Calculated properties

r2SCAN meta-GGA predicts that an Au(Hf) center in ordered Hf₀.₅Zr₀.₅O₂ [P2₁] (atomically ordered alloy) (remark: the spin is unsure) has a local magnetic moment on the Au atom in charge state -2, within its PAW sphere of 0.53 μB.